DFT results

crystal, symmetry, theory, remark, highest-frequency Γ mode without LO–TO splitting [cm-1]
As2N2NiSnTh2, P-4m2, MACE-MPA-0 (machine-learned potential), without LO-TO splitting, 508